First-principles data

Co3 Ge1 Ni1 Si1 in #6 by MACE-MPA-0 (machine-learned potential) => Voigt–Reuss–Hill shear modulus 82.95 GPa, aggregate Young's modulus Y (VRH) 219.5 GPa, ω_max(Γ) of the simulation cell 355.8 cm^-1, E_mix (ref. Co3NiGe2 and Co3NiSi2, both Pm) 3.917 meV atom⁻¹, Poisson's ratio (Hill) 0.323, longitudinal wave speed cL in a polycrystal 6.168 km s⁻¹